Computed values

Calculations on (OF2)(SF6) in P1 with HSE06 hybrid DFT yield a calculated band-gap energy of 6.3 eV.

With HSE06 hybrid DFT, we obtain for Tl2BiSc5Te10 in C2/m a calculated band-gap energy of 1.1 eV.

Calculations on GdIr3O6 in C2/m with HSE06 hybrid DFT yield a calculated band-gap energy of 3.3 eV.

Calculations on ordered Na0.5Li1.5BeF4 in Pmma with r2SCAN meta-GGA yield a calculated band-gap energy of 8.6 eV.